DFT results

crystal  symmetry  system  functional  electron affinity (EA) [eV]
KICl2  P63/mmc  (11-20) surface, 10.0 Å film  GGA-PBEsol  3.9
IrCdRbCl6 (11-20) surface  P312  9.8 Å film  TASK  4.9